DFT results

Calculations on CdTeO₃ (cadmium tellurite) in Pbca, No. 61 (temperature: 300) with Boltzmann equation in r2SCAN+rVV10 yield an average κL at room temperature (BTE, r2SCAN) of 1.14 W/m-K, a lattice contribution to the thermal conductivity along the least conducting axis at room temperature, calculated by solving the BTE with the r²SCAN functional of 0.71 W/m-K, a lattice thermal conductivity anisotropy ratio κ_max/κ_min at room temperature (BTE, r2SCAN) of 1.96, a r2SCAN+vdW average phonon linewidth-to-frequency ratio at room temperature of 4.3 % and a wave-like tunneling fraction of the lattice thermal conductivity at room temperature from r2SCAN with van der Waals corrections of 28 %.